DFT results

With r²SCAN+D3(BJ), we obtain for AsS2 (P21, No. 4) a bulk modulus of 17 GPa.